Computed values

Task: estimate the SevenNet-l3i5+D3(BJ) (machine-learned potential) result for CsN<sub>3</sub> (P4/mmm).
Answer: mean atomic volume 23 Å³/atom

Task: estimate the r2SCAN meta-GGA result for Ca<sub>2</sub>Mn<sub>2</sub>Rh<sub>2</sub>AsP<sub>3</sub> (C2).
Answer: mean atomic volume 16 Å³/atom

Q: What does AM05 give for SrRhGeSi2 (I4mm)?
A: The mean atomic volume is 18 Å³/atom.

Q: What does PET-OMat-S (machine-learned potential) give for In<sub>2</sub>GaNSb<sub>2</sub> (P3m1) ((11-20) in-plane biaxial strain of +1.5%)?
A: The mean atomic volume is 27 Å³/atom.